{"compound": "AgYF4", "space_group": "I41/amd, tetragonal", "method": "r²SCAN", "theoretical band gap E_g [eV]": 3.10}
{"compound": "MgBi2O5", "space_group": "Pbca, orthorhombic", "method": "HSE06", "theoretical band gap E_g [eV]": 1.66}
{"compound": "Ra2Cu(PO4)2", "space_group": "C2/m", "method": "HSE06", "theoretical band gap E_g [eV]": 4.15}
{"compound": "RbYSi2O6", "space_group": "C2/c", "method": "HSE06", "theoretical band gap E_g [eV]": 6.82}